DFT results

Compound	Space group	System	Method	Remark	Result
interstitial nickel impurity in amorphous hydrogenated carbon (a-C:H, 36% H)	-	charge: 0, configurational average over supercells	DFT (r2SCAN)	the glass is a bond-switching model; an electronic state is unsure	Bader charge of Ni at the highest-energy point of the migration path 0.45 e; N↑ − N↓ at the saddle point of migration 0.0 μB; distance from Ni to its nearest atom at the transition state of migration 1.51 Å; strain energy of the amorphous host at the migration saddle point 2.35 eV
hexagonal NV	P6̄m2, No. 187	Ni diffusing by the vacancy mechanism, N-site substitutional–vacancy pair, vacancy also on the N site	DFT (r2SCAN)	-	QTAIM charge of Ni in the ground-state configuration -1.07 e; magnetic moment of Ni in the lowest-energy state 0 μB; ΔV_rel (ground state) 9.5 Å3; d_min(Ni-N) in the lowest-energy configuration 1.96 Å; d_min(Ni-V) in the lowest-energy configuration 2.07 Å
Ni interstitial in a-TiSi₂O₆	-	charge: 0, configurational average over supercells	DFT (r2SCAN)	a learned potential made the glass; an electronic state is unsure	Bader charge of Ni at the highest-energy point of the migration path 0.55 e; N↑ − N↓ at the saddle point of migration 0.0 μB; distance from Ni to its nearest atom at the transition state of migration 1.87 Å; strain energy of the amorphous host at the migration saddle point 0.78 eV